When VS2 [P-3m1] (on the lattice of SnS2) is calculated with PBE+D3(BJ), the near-Fermi-level density of states (DOS, window half-width ≈ 0.2 eV) is 1.157 states/eV per atom, the average Fermi velocity is 1.364 10⁵ m/s, the spin polarization near E_F is 89.75 % and the largest atomic spin magnetic moment is 1.195 μB.

We ran GGA-PBEsol on Ni₄GeSi₃ [Pm, #6] (+1.2% shear strain between [001] and [100]) and found that its near-Fermi-level density of states (DOS, window half-width ≈ 0.2 eV) is 0.276 states/eV per atom, its strain energy is 0.746 meV/atom and its σ_shear is 1.647 GPa.

When L10 PtPd [P4/mmm] is calculated with GGA-PBE, the near-Fermi-level density of states (DOS, window half-width ≈ 0.2 eV) is 1.806 states/eV per atom and the average Fermi velocity is 3.344 10⁵ m/s.

We ran r²SCAN on Ni₄AuCuSn₂ [R-3m, #166] and found that its near-Fermi-level density of states (DOS, window half-width ≈ 0.2 eV) is 0.473 states/eV per atom.